Calculated properties

transition-state theory on r2SCAN+rVV10 with rev-vdW-DF2's prefactor run on a single Zr adatom on bare RuAl(110) (remark: this method missed its lab check on barriers; the program warned about an electronic state; the slab's magnetism may be an artefact) finished: Γ_hop per path in the easiest direction at 25 °C = 2.2e-07 s⁻¹, Γ_hop per path in the easiest direction at 100 °C = 0.0019 s⁻¹, Γ_hop per path in the easiest direction at 250 °C = 58 s⁻¹, Γ_hop per path in the easiest direction at 400 °C = 18000 s⁻¹
transition-state theory on RPBE with rev-vdW-DF2's prefactor run on a single Ga adatom on θ-TaN(0001), with a full layer of NH in the places of the next N (remark: the same calculation in r2SCAN+rVV10 missed its lab check on barriers; an idealized termination; only a scale, as the barrier is under 3 kT) finished: Γ_hop per path in the easiest direction at 250 °C = 2.5e+11 s⁻¹, Γ_hop per path in the easiest direction at 400 °C = 4.3e+11 s⁻¹
transition-state theory on RPBE with r2SCAN+rVV10's prefactor run on isolated Zr adatom on Au(111) (remark: the same calculation in r2SCAN+rVV10 missed its lab check on barriers; the adatom is metastable, as it's lower once it enters or rearranges the surface; only a scale, as the barrier is under 3 kT) finished: Γ_hop per path in the easiest direction at 25 °C = 1.1e+12 s⁻¹, Γ_hop per path in the easiest direction at 100 °C = 1.4e+12 s⁻¹, Γ_hop per path in the easiest direction at 250 °C = 1.9e+12 s⁻¹, Γ_hop per path in the easiest direction at 400 °C = 2.2e+12 s⁻¹
transition-state theory on PBEsol with r2SCAN+rVV10's prefactor run on one Mn atom adsorbed on the Al(111) slab with an applied equibiaxial tensile strain of 1.5% (remark: not checked against measurements; only a scale, as the barrier is under 3 kT) finished: Γ_hop per path in the easiest direction at 25 °C = 3.4e+11 s⁻¹, Γ_hop per path in the easiest direction at 100 °C = 5e+11 s⁻¹, Γ_hop per path in the easiest direction at 250 °C = 7.7e+11 s⁻¹, Γ_hop per path in the easiest direction at 400 °C = 9.9e+11 s⁻¹